hafnium(IV) oxide (HfO2) (space group Pca2_1), hydrogen–vacancy complex (H(i)–V(O)) by r2SCAN (remark: the atom fills the vacancy) → binding energy Eb for V(O)^{0} + H(i)^{1+} → (V(O)–H(i))^{1+} (energy cost of separating the pair) 2.79 eV